DFT results

Ta₃Ir (space group Pm3̄n) | PBEsol | average DOS within approximately ±0.4 eV of the Fermi level: 0.558 states/eV per atom
Fe5Pt4Pd (space group P2/m), Cr substituting for Fe (next to 4 Fe, 2 Pd and 6 Pt), 1 in 20 | HSE06 (remark: doubtful: the cell isn't fully relaxed) | average DOS within approximately ±0.4 eV of the Fermi level: 0.256 states/eV per atom | spin polarization near the Fermi level: -23.75 % | M_tot per cell: 75.79 μB | largest on-site spin moment: 3.660 μB
ScHfMo₄ (space group F4̄3m), Mo_Hf⁰ center, 24-atom simulation cell | HSE06 | average DOS within approximately ±0.4 eV of the Fermi level: 0.516 states/eV per atom
Ru₄Rh₃ (space group P6₃/m), Vac_Rh⁰ center, 28-atom simulation cell | PBEsol | average DOS within approximately ±0.4 eV of the Fermi level: 1.024 states/eV per atom
TiTa6W (space group Pm-3) | r²SCAN+rVV10 | average DOS within approximately ±0.4 eV of the Fermi level: 0.906 states/eV per atom
TiNb₃Mo₄ (space group Pmmm), vanadium incorporated on the Nb sublattice (site 1 of 2), 1/12 substitution | PBEsol | average DOS within approximately ±0.4 eV of the Fermi level: 0.934 states/eV per atom
Ta₈Ir (space group I4/mmm), Vac_Ta⁰ center (8-fold site), 27-atom simulation cell | optPBE-vdW | average DOS within approximately ±0.4 eV of the Fermi level: 0.911 states/eV per atom
Ca₆MgGa (space group C2/m) | r2SCAN | average DOS within approximately ±0.4 eV of the Fermi level: 0.786 states/eV per atom